DFT results

CoNbTe2 (space group P3m1), ultrathin sheet, number of layers: 1 by LDA => ΔEf -0.42 eV/atom
Al3NbTi2 (space group Cmmm) by HSE06 => density of states N(E) averaged over approximately EF ± 0.4 eV 0.469 states/eV per atom
Fe3Al (space group P4/mmm) by r2SCAN => lattice parameter a 3.022 Å, c 5.343 Å
InTa4C3 (space group P63/mmc) by PBEsol => ΔEf -0.60 eV/atom
BiSn4In10 (space group I4/m), Si-for-In substitution (Si_{In}) (8-fold site), 1/20 substitution by r2SCAN => density of states N(E) averaged over approximately EF ± 0.4 eV 0.424 states/eV per atom
GaCo4Mn3 (space group I4/mmm) by r2SCAN => ΔEf -0.19 eV/atom
orthorhombic MgGeN2 (space group Pna21), Cd-for-Ge substitution (Cd_{Ge}), 1/8 substitution by TM (remark: doubtful: it includes the strain energy of another functional's geometry) => substitutional energy 5.52 eV
LaIrGe2 (space group Cmcm) by PBEsol => minimum optical phonon frequency ω_min at the Γ point (imaginary modes negative) 48.14 cm^-1
MgZrCo2 (space group Fm-3m), (110) surface, 4.3 Å film by r2SCAN => average distance from each atom to its closest neighbor 2.453 Å, slab thickness d between the centres of the outermost atoms 2.721 Å, minimum interatomic distance 2.386 Å
ordered Mo0.75W0.25Rh2 (space group Cm) by WC => density of states N(E) averaged over approximately EF ± 0.4 eV 0.780 states/eV per atom
Mo2WZrS8 (space group P3m1), neutral Mo vacancy (V_{Mo}) (site 1 of 2), 36-atom supercell, referenced to the pure elements by LDA (remark: doubtful: it includes the strain energy of another functional's geometry) => defect formation energy 6.14 eV
Ti6CN2 (space group P42/mnm) by r2SCAN => density of states N(E) averaged over approximately EF ± 0.4 eV 0.502 states/eV per atom